crystal; symmetry; theory; ⟨ħω_p⟩ [eV]
MgPd2; Pnma; r²SCAN+rVV10, from the Fermi surface; 4.67